Calculated properties

r²SCAN run on C [Fd-3m], N on C's site next to interstitial H, charge 0, C3v symmetry, local vibrational mode: the 2nd highest of 2, a bend or wag of H across its bonds to C and N, 2-fold degenerate finished: vibrational frequency in the harmonic approximation = 1455 cm⁻¹, harmonic mode frequency computed with fewer finite displacements for comparison across exchange-correlation functionals = 1457 cm⁻¹
GGA-PBEsol run on hydroxylated (101) face of α-cristobalite SiO2 with 4.9 OH nm⁻² present as single silanols, band of the Hf-N stretch of NH bonded to Hf and N (mixed with the skeletal bend at NH bonded to Hf and N; one mode per cell) at the reacting site after the step O-HfCl3* + N2H4 → O-HfCl2(NHNH2)* + HCl (earlier: HfCl4 binds at O-H and loses Cl as HCl), supercell cross-section 1.6 nm² (remark: such values missed their lab check in r2SCAN+rVV10; the product may have lower forms) finished: vibrational frequency in the harmonic approximation = 539 cm⁻¹
PBEsol at r2SCAN's lattice run on alpha-Al2O3 [R-3c], Si on Al's site next to interstitial H, charge -1, C3 symmetry, local vibrational mode: the 2nd highest of 2, a bend or wag of H across its bonds to Si and Al, 2-fold degenerate finished: vibrational frequency in the harmonic approximation = 1249 cm⁻¹
r2SCAN+rVV10 run on otherwise H-terminated Si(001)-2×1, band of the bend of H bonded to Ge and Si (mixed with the bend of GeH bonded to two Si; the lower in wavenumber of 2 such; one mode per cell) at the reacting site after the step Cl* + H* → HCl(g) (with both atoms from the first of two neighbouring top atoms that aren't dimerised (SiH-Cl and GeH-H); each site atom also has an outer H), supercell cross-section 2.4 nm² (remark: the product may have lower forms) finished: vibrational frequency in the harmonic approximation = 601 cm⁻¹, harmonic vibrational frequency upon H-to-D isotopic substitution = 429 cm⁻¹